Simulation summary

Formula; Case; Functional; Remark; net Co deposition per ALD cycle at 100 °C [atoms/nm²]; net Si deposition per ALD cycle at 100 °C [atoms/nm²]
thermal ALD of CoSi2 on Si-terminated CoSi2(111) using Co(acac)3 followed by SiH4 and then H2; doses: 10 Pa for 2 s then 100 Pa for 10 s then 100 Pa for 10 s, with 5 s purges, acac: acetylacetonate; a mean-field microkinetic model on RPBE//rev-vdW-DF2 (worse than guessing on published processes); "this model missed its lab check; growth from the precursor alone may be false; the model has no sink for the precursor's carbon, so any that stays limits growth; no growth of CoSi2; that may be false, as this functional puts deposition too far uphill; not yet steady"; 0.00; 0.00
thermal ALD recipe for CoSi with CoCl2(TMEDA) first, SiCl4 second and H2 third on (100)-oriented, Co/Si-terminated CoSi; doses: 10 Pa for 2 s then 100 Pa for 10 s then 100 Pa for 10 s, with 5 s purges, tmeda: tetramethylethylenediamine; a mean-field microkinetic model on RPBE//rev-vdW-DF2 (worse than guessing on published processes); "this model missed its lab check; growth from the precursor alone may be false; the precursor already loosens a ligand as it lands; the model has no sink for the precursor's carbon, so any that stays limits growth; no growth of CoSi; that may be false, as this functional puts deposition too far uphill; not yet steady"; 0.12; 0.00